Calculated properties

According to DFT-r2SCAN, the (0001) surface plane of Cu3Rh3Ir (space group P63/m) (d_slab = 8.6 Å) has a density of states within about 0.2 eV of the Fermi level of 1.116 states/eV per atom.
According to HSE03, the (110) surface plane of AlRh2Ta (space group P4/mmm) (d_slab = 4.1 Å) (remark: doubtful: it includes the strain energy of another functional's geometry) has a surface energy of 2.5 J/m².
At the BEEF-vdW level, hafnium incorporated on the zirconium sublattice in Zr6BI12 (space group R-3) (1 of 12 replaced) (remark: doubtful: the average over energy may be far from the value at the Fermi level itself, and can even change the other way) shows a density of states within about 0.4 eV of the Fermi level of 0.176 states/eV per atom.
At the DFT-r2SCAN level, a thin film exposing the (10-10) face of Ga3Zn6Sr2 (approximately 13 Å thick, indexed in the ordered unit cell, with Tl on the outermost Ga sites) shows a density of states within about 0.2 eV of the Fermi level of 0.331 states/eV per atom.
At the DFT-r2SCAN level, the (100) surface plane of PdTi2Si2 (space group P4/mbm) (d_slab = 6.2 Å) shows a mean distance to the nearest neighbour of 2.464 Å, a distance between the film's outermost nuclei of 5.080 Å and a shortest distance between two atoms of 2.377 Å.
At the N12 level, the (010) surface plane of In5N2AsSb2 (space group Cm) (d_slab = 8.0 Å) shows an ionization energy of 4.5 eV.
According to DFT-HSE06, Al2TeSe4 (space group I4/m) has a bulk modulus of 18 GPa.
According to DFT-HSE06, a substitutional calcium atom in α-Sn (1 of 32 replaced) has a density of states within about 0.4 eV of the Fermi level of 0.220 states/eV per atom.